Computed values

According to transition-state theory on rev-vdW-DF2//r2SCAN+rVV10, the reaction BuSH → SBu* + H* (by S-H scission, opening one of the surface's Si-O bonds; BuSH = butanethiol) on (101)-oriented α-cristobalite SiO2 with surface Si–H species at an areal density of 4.9 nm⁻² (1.63 nm² cell, gas at 10 Pa) (remark: this method missed its lab check on sticking probabilities; the product can fall back, so it assumes a further step that takes 1 s; with estimated vibrations) has a log10 of the site-normalised net rate (s⁻¹) at 150 °C, parallel reactions not considered of -26.1, a log10 of the site-normalised net rate (s⁻¹) at 250 °C, parallel reactions not considered of -23.8, a log10 of the site-normalised net rate (s⁻¹) at 350 °C, parallel reactions not considered of -22.2 and a log10 of the site-normalised net rate (s⁻¹) at 450 °C, parallel reactions not considered of -21.0.